Calculated properties

Q: What does N12 give for Cd₄MnS₄Se (space group #82) (antiferromagnetic order between adjacent (001) planes) (remark: doubtful: it includes the strain energy of another functional's geometry)?
A: The total energy relative to the ferromagnetically initialized calculation is -8.99 meV per Mn atom.